- OsAl2 (I4/mmm): r2SCAN formation energy -0.64 eV atom⁻¹